Computed values

* NbAg3 (P4/nmm), -0.5% uniaxial strain parallel to [001]: r2SCAN density of electronic states g(E) within roughly 0.2 eV on either side of the Fermi level 0.426 states/eV per atom, energy relative to the unstrained structure 0.168 meV atom⁻¹, uniaxial tensile stress (negative in compression) -0.524 GPa
* Ba2SrInO (P4/mmm): PBEsol density of electronic states g(E) within roughly 0.2 eV on either side of the Fermi level 0.701 states/eV per atom, polycrystalline shear modulus in the Voigt-Reuss-Hill approximation 21.86 GPa, E_VRH 55.01 GPa, elastic stiffness c11 62.66 GPa, elastic stiffness c12 16.17 GPa, elastic stiffness c13 30.46 GPa